Simulation summary

[GGA-PBEsol] trigonal Ti2W3C2N3 (P3m1, #156): density of states within about 0.4 eV of the Fermi level = 0.414 states/eV per atom, spin polarisation near the Fermi level = -0.09 %
[mBEEF] Cr2FePt9 (P4/mmm): density of states within about 0.4 eV of the Fermi level = 0.923 states/eV per atom, spin polarisation near the Fermi level = 35.94 %, largest spin moment on one atom = 3.591 μB